At the r2SCAN+rVV10 shifted to the HSE06 gap level, monoclinic TlKTeSe4 [Cm, no. 8] shows a calculated onset above band gap of 0.28 eV, an onset of direct absorption at 10 per μm of 1.69 eV, a direct absorption at 589 nm of 14 per μm and an efficiency of an ideal solar cell 0.5 μm thick by direct absorption of 24.4 %.